DFT results

Compound & Symmetry & Method & Remark & Result \\
\hline
triclinic TiYBr2Cl4 & No. 1 & r²SCAN+D3(BJ)-ATM & - & E_f -2.2 eV/atom \\
cubic ZnAuYLa & No. 216 & HSE06 hybrid DFT & without LO-TO splitting & highest phonon wavenumber at q = 0 (without LO–TO splitting) 130 cm^-1 \\